| crystal | space group | case | method | remark | result |
|---|---|---|---|---|---|
| Cu on Ru's site in amorphous Ru50Zr50 | - | mean over sites | RPBE on r²SCAN geometries | not checked against measurements; a learned potential made the glass; sites were chosen for an easy hop of the host's atom | binding energy to a neighboring Ru vacancy (positive = attractive) -0.11 eV; E$_m$ (hop into adjacent Ru vacancy) 0.87 eV |
| amorphous In-Zn oxide (In:Zn = 1:1) | - | O atom (neighbours Zn at 1.95 Å (which has 5 O), Zn at 1.98 Å (4 O), Zn at 2.07 Å (5 O), In at 2.24 Å (6 O)), defect-free, quenched sample 2, 1 eV broadening, energy scale calibrated to ZnO's measured peak | r²SCAN with a full core hole | not checked against measurements; a learned potential made the glass | O K-edge XANES peak height (absolute cross section, peak 1 of 2) 0.98 Mb; oxygen K-edge photoabsorption cross section at peak 2 of 2 1.16 Mb |
| H$_{12}$Si$_{108}$ model of a-Si:H with 10% H | - | reaction Si-Si + H2 → Si-H + H-Si of one molecule with one Si-Si bond, at a 2.44 Å bond chosen as representative, where the Si under attack is bound to 4 Si and the departing Si to 4 Si, the latter's back bonds at 99°, 107° and 132° to the bond | transition-state theory on r²SCAN+rVV10 | not checked against measurements; a learned potential made the glass; other bonds change too; the highest of 4 saddles; rough, as the saddle's unstable mode wasn't resolved; no tunnelling or back reaction | log10(A/s⁻¹) at 25 °C (ZPE term included in A) 13.5; log10 of the rate constant in s⁻¹ from the pre-reaction complex at 400 °C -3.2; log10(A/s⁻¹) at 400 °C (ZPE term included in A) 12.7; log10 of the rate constant in s⁻¹ from the pre-reaction complex at 900 °C 3.3; log10(A/s⁻¹) at 900 °C (ZPE term included in A) 12.4 |
| H-terminated Si(001)-(2×1) except at the reaction site | - | reaction SiCl2(g) → SiCl2* (addition to dangling bonds; the Si atom bridges the two sites) at the two atoms of one dimer (bare Ge and bare Ge), 2.36 nm² surface cell | HSE06-D3(BJ)//r²SCAN+rVV10 | not checked against measurements | reaction energy relative to the separated reactants -2.50 eV |
| SiO$_2$ in a low-density amorphous state | - | one Cl2 molecule, single-cell bottleneck in a ring containing 9 silicon and 9 oxygen atoms, center-to-nearest-atom distance 2.82 Å in the pristine glass, closest approach 2.96 Å between Cl and O | r²SCAN on r²SCAN+rVV10 geometries | not checked against measurements; the glass is a bond-switching model | bottleneck energy of the easiest permeation path through the glass, relative to the permeant in vacuum 0.30 eV; E$_a$ for diffusion (highest transition state on the easiest route through the glass vs. the most stable site) 0.46 eV |
| gas-phase reaction SeH(hmds) → SeH + hmds | - | hmds: bis(trimethylsilyl)amido | ωB97M-V//PBE0-D3(BJ) | not checked against measurements | reaction enthalpy for bond cleavage at 298 K 248.9 kJ/mol; Gibbs free energy of reaction at 298 K and 1 bar 198 kJ/mol; Gibbs free energy of reaction at 500 K and 1 bar 163 kJ/mol; Gibbs free energy of reaction at 700 K and 1 bar 129 kJ/mol |
| cleavage of hydrogen from surface-bound CH$_3$CH(CH$_3$)OH, with CH$_3$CH(CH$_3$)O and H both staying adsorbed, on C54-TiSi$_2$(111) terminated by silicon | - | - | r²SCAN+rVV10//rev-vdW-DF2 | not checked against measurements | ΔE of reaction with adsorbates at infinite separation -0.94 eV |
| dissociation of C$_6$H$_6$O into H⁺ and C$_6$H$_5$O⁻ in aqueous solution | - | ligand, in any protonation state: phenolate | ωB97M-V/SMD//B3LYP-D4 with no outer waters and a literature proton hydration energy | this method missed its lab check; the method's mean absolute error on like measurements is 3.0 log units | −log₁₀ K$_a$ (T = 25 °C) 14.5; Δ$_r$G° at 25 °C 82.8 kJ/mol |
| Ir(111), with a quarter layer of O in fcc hollows (2×2) | - | surface O atom (bonded to Ir, and to S of the adsorbate; 0.8 Å above the adsorbate-free surface's top heavy atom) beside intact adsorbed SO2, coverage 0.98 per nm² | r²SCAN+rVV10 | a bond of the surface opens | internuclear distance of the oxygen-iridium bond 2.08 Å; O–S bond length to the adsorbate 1.54 Å |
| BaTiO$_3$ with the perovskite structure | - | +2% biaxially strained (111) film, Cm structure | r²SCAN+rVV10 | not checked against measurements | elastic strain energy relative to the stress-free state 45.0 meV per formula unit; mean of the two in-plane principal stresses (tension taken as positive) 5.3 GPa |
| gaseous ReBr4 | - | name: rhenium tetrabromide | PBE0-D3(BJ)//ωB97X-D3(BJ) | - | E$_{el}$(doublet) − E$_{el}$(quartet) 0.23 eV |
| gas-phase ion-pair formation e⁻ + TaF4(OSiMe3) → TaF3(OSiMe3)⁺ + F⁻ + e⁻ | - | - | B2GP-PLYP-D3(BJ)//ωB97X-D3(BJ) | not checked against measurements | E$_{th}$ (thermochemical, 0 K) 9.03 eV |
| diamond cubic Si | Fd-3m | N on Si's site next to interstitial H, charge 0, atom: Si with 1 N at 1.83 Å and 3 Si at 2.34 to 2.44 Å, 1.8 Å from the defect | HSE06 ΔSCF on r²SCAN geometries | such values missed their lab check; one k-point can split like atoms by about 0.3 eV; the frozen core may make Si's shifts 10 to 20% too large | Si 2p binding energy shift with respect to the pristine bulk 0.97 eV |
| polar orthorhombic (Pca21) HfO2 with Ce on 12.5% of the cation sites, with the dopants clustered on neighbouring sites | - | stress-free, Hf28Ce4O64 cell | LDA | not checked against measurements | average high-frequency dielectric constant ε$_∞$ 5.51 |
| amorphous In-Zn-O with In:Zn = 5:1 | - | O atom (bonded to 4 In; 3.93 Å from the defect) at an O vacancy (charge 0; the missing O was bonded to 4 In; nearest metals In at 2.0 Å, In at 2.1 Å, In at 2.3 Å, In at 2.4 Å and In at 3.5 Å) | HSE06 on r²SCAN geometries | such values missed their lab check; a learned potential made the glass; it may ionize in a larger cell | ¹⁷O quadrupolar coupling constant C_Q 2.91 MHz |
| rs-GaN with 33.3 cation% Sc | - | fully relaxed, single Ga$_{32}$Sc$_{16}$N$_{48}$ SQS | r²SCAN+rVV10 | this method missed its lab check | energy difference from the wurtzite phase, E − E$_{wurtzite}$ 364.4 meV per formula unit |
| Ga-substituted ZnO (P63mc, Zn-site dopant fraction 6.25%, dopant concentration 2.6×10²¹ cm⁻³) | - | periodic dopants in charge state q = 0, undoped lattice parameters from r2SCAN, w/o SOC | r²SCAN | not checked against measurements | height of the Fermi level above the conduction band bottom for rigid-band doping of the pure crystal to the same free-electron density 1.769 eV; rigid-band density of states at the Fermi level of the undoped host at the same electron concentration 3.3e+21 per eV per cm³ |
| gas-phase reaction InMe2(NHEt) → InMe2 + NHEt | - | - | CCSD(T)//PBE0-D3(BJ) | not checked against measurements | reaction enthalpy for bond cleavage at 298 K 296.0 kJ/mol |
| amorphous In-Zn-O with In:Zn = 1:3 | - | O atom (bonded to 1 In and 3 Zn; 2.84 Å from the defect) at an O vacancy holding one H (charge +1; as H on metal; the missing O was bonded to 1 In and 3 Zn; nearest metals Zn at 1.7 Å, In at 2.1 Å, Zn at 2.2 Å, Zn at 2.5 Å and Zn at 3.1 Å) | r²SCAN | not checked against measurements; a learned potential made the glass; without the cell's charged background, about 0.2 eV higher per unit of positive charge; with the core hole its sign may differ | initial-state contribution to the O 1s binding energy shift from the average over O atoms in the defect-free film 0.19 eV; O 1s BE shift (initial state only, same atom, defective minus pristine) 0.25 eV |
| amorphous multicomponent oxide with In, Ga and Zn cations in a mole ratio of 1:4:1 | - | O atom (bonded to 2 In, 1 Ga and 1 Zn; 3.56 Å from the defect) at an O vacancy (charge 0; the missing O was bonded to 1 In and 2 Ga; nearest metals Ga at 1.3 Å, Ga at 1.6 Å, In at 2.2 Å, In at 3.4 Å and Ga at 3.4 Å) | LAK on r²SCAN geometries | such values missed their lab check; a learned potential made the glass | ¹⁷O quadrupolar coupling constant C_Q -3.05 MHz |
| transition state of the gas-phase ligand exchange SiHCl3 + Al(N(CH3)2)3 → SiCl3N(CH3)2 + AlH(N(CH3)2)2 | - | on the singlet potential energy surface | ωB97X-D3(BJ) | - | breaking Si–H bond length 1.48 Å; order of the breaking silicon-hydrogen bond from Mayer analysis 0.79; breaking Al–N bond length 1.83 Å; order of the breaking aluminum-nitrogen bond from Mayer analysis 0.91; incipient Si–N bond distance 2.62 Å; Si–N Mayer bond order (forming bond) 0.21 |
| the reaction RuO(Cp)* → RuO* + (Cp)* on Ru(10-11) | - | - | RPBE//rev-vdW-DF2 | this method puts whole depositions too far uphill | ΔE of reaction with adsorbates at infinite separation 0.15 eV |
| nitrogen incorporated in place of oxygen in an amorphous In-Ga-O network (In-to-Ga ratio of 3 to 1) | - | where the host O had one 1.91 Å bond to Ga and three bonds to In of 2.20, 2.21 and 2.33 Å | r²SCAN | a learned potential made the glass; not checked against measurements, and a related check on crystals missed; a single hole may be bound too weakly; one site in one model | effective correlation energy U -0.68 eV |
| Hf$_{0.5}$Zr$_{0.5}$O$_2$ (orthorhombic, (100) orientation) on SiO$_2$ (amorphous) | - | Hf atom (bonded to 7 O at 1.93 to 2.26 Å; 2.7 Å from the defect's centre; 1.3 Å into the orthorhombic Hf0.5Zr0.5O2 from the interface) at interstitial H (charge +1; 4.0 Å into the orthorhombic Hf0.5Zr0.5O2 from the interface) in a stack | PBEsol ΔSCF on HSE06 geometries | atoms' shifts narrowly missed their lab check; one small model of the interface; the alloy is an ordered stand-in; the frozen core made Hf's shifts 21% too large in test molecules | ΔBE (Hf 4f, same atom, with defect minus without) 0.21 eV; initial-state term of ΔE$_B$(Hf 4f) relative to the same atom in the defect-free model 0.20 eV; final-state (screening) contribution to the Hf 4f binding energy shift relative to the same atom in the defect-free structure 0.01 eV |